First-principles data

Crystal  Symmetry  Case  Method  Surface energy γ [J/m²]
Al1 Bi1 Mo2 Nb4  Pmmm, no. 47  (100) slab  r²SCAN  2.03
Al1 O4 P1  I-4, no. 82  (110) slab  r²SCAN  0.31
F2 Mo5 O14  Cm, no. 8  (010) slab  r2SCAN+rVV10  0.22
V12Cu3Ga4AlN4  R3  (3-1-21) surface  r²SCAN  2.60